DFT results

Mo5Nb2Ti (space group I4/mmm, tetragonal); PBEsol; lowest optical phonon at the zone centre (negative if imaginary) 170.2 cm⁻¹; resistivity from phonons at 300 K (in the basal plane) 5.824 μΩ cm; resistivity from phonons at 300 K (along c) 5.876 μΩ cm; electron-phonon coupling constant λ 0.332; electrons' mean free path at 300 K 11.91 nm
Co3HfIn3Zn3Zr2 (space group Imm2, orthorhombic); PBEsol; lowest optical phonon at the zone centre (negative if imaginary) 47.24 cm⁻¹
AgAlS2 (space group P63/mmc); PBEsol; lowest optical phonon at the zone centre (negative if imaginary) 18.33 cm⁻¹; mean electronic relative permittivity 7.322; long-wavelength refractive index (mean over directions) 2.706; birefringence (extraordinary less ordinary index) 0.254; vs measured: AgAlS2 (chalcopyrite, I-42d): refractive index = 2.3
ZrMo5C6 (space group P4/mmm); PBEsol; lowest optical phonon at the zone centre (negative if imaginary) 72.43 cm⁻¹
L12 FePt3, under biaxial strain of -1.6% in the (001) plane; PBEsol (remark: not the ground state); lowest optical phonon at the zone centre (negative if imaginary) 102.6 cm⁻¹
MnFe2Si (space group Fm-3m), -1.5% uniaxial strain along [001]; PBEsol; lowest optical phonon at the zone centre (negative if imaginary) 253.3 cm⁻¹
In8Mg (space group I4/mmm, tetragonal); r2SCAN; lowest optical phonon at the zone centre (negative if imaginary) 24.47 cm⁻¹
B4NiW3 (space group Cm, monoclinic), applied [100]–[010] shear of +3.6%; MACE-MPA-0 (machine-learned potential); lowest optical phonon at the zone centre (negative if imaginary) 76.10 cm⁻¹
BaO8Sb2Zr (space group P-3m1, trigonal), lattice parameters set to BaZrP2O8 values; r2SCAN; lowest optical phonon at the zone centre (negative if imaginary) -212.9 cm⁻¹
O4PRb2Tl (space group Imm2, orthorhombic); r2SCAN+D3(BJ)-ATM; lowest optical phonon at the zone centre (negative if imaginary) 29.73 cm⁻¹; mean electronic relative permittivity 3.045; long-wavelength refractive index (mean over directions) 1.745
Ge6SSe4Te (space group P3m1, trigonal); PBEsol; lowest optical phonon at the zone centre (negative if imaginary) 38.43 cm⁻¹; mean lattice thermal conductivity at 300 K 1.593 W/(m K); lattice thermal conductivity across the c axis at 300 K 1.776 W/(m K); lattice thermal conductivity along the c axis at 300 K 1.228 W/(m K); mean lattice thermal conductivity at 300 K with a single isotope of each element 1.606 W/(m K)
CoIrMgZr (space group F-43m, cubic); LDA; lowest optical phonon at the zone centre (negative if imaginary) 172.9 cm⁻¹
ordered Cd0.25Hg0.75Te (space group Amm2, orthorhombic); SG4; lowest optical phonon at the zone centre (negative if imaginary) 17.05 cm⁻¹
Cs2Li3At5 (space group C2/m), +3.6% biaxial strain in the (100) plane; PBEsol; lowest optical phonon at the zone centre (negative if imaginary) 20.52 cm⁻¹
MnCo2Sn3 (space group Cmmm); HSE06 (remark: doubtful: it relaxed to a cell whose proportions differ from the given one's by over 8%); lowest optical phonon at the zone centre (negative if imaginary) 69.14 cm⁻¹
ordered GaTe0.75Se0.25 (space group P3m1, trigonal), 3 GPa; rVV10; lowest optical phonon at the zone centre (negative if imaginary) 25.57 cm⁻¹
AlCuIrNi (space group F-43m, cubic); PET-OMat-S (machine-learned potential); lowest optical phonon at the zone centre (negative if imaginary) 160.0 cm⁻¹
pyrite-type GeN2 (space group Pa-3); PBEsol; lowest optical phonon at the zone centre (negative if imaginary) 217.4 cm⁻¹; mean electronic relative permittivity 7.429; long-wavelength refractive index (mean over directions) 2.726; birefringence (extraordinary less ordinary index) 0.000
TaCoCu4 (space group F-43m); HSE06 (remark: doubtful: a missing or small moment may come from starting with too little spin, or none); lowest optical phonon at the zone centre (negative if imaginary) 63.97 cm⁻¹
Au2S2Se2SiZn (space group C2, monoclinic); HSE06; lowest optical phonon at the zone centre (negative if imaginary) 39.81 cm⁻¹
HfZrO4 (space group Cmmm), at 9 GPa; r2SCAN; lowest optical phonon at the zone centre (negative if imaginary) 71.12 cm⁻¹; mean lattice thermal conductivity at 300 K 21.43 W/(m K); mean lattice thermal conductivity at 300 K with a single isotope of each element 21.64 W/(m K)
CdGe2O8Zn3 (space group R-3m, rhombohedral); PBEsol; lowest optical phonon at the zone centre (negative if imaginary) 74.71 cm⁻¹
Bi2O2Te (space group I4/mmm, tetragonal); MACE-MPA-0 (machine-learned potential); lowest optical phonon at the zone centre (negative if imaginary) 34.69 cm⁻¹
AuGaHf (space group F-43m, cubic); PBEsol; lowest optical phonon at the zone centre (negative if imaginary) 156.9 cm⁻¹; birefringence (extraordinary less ordinary index) 0.000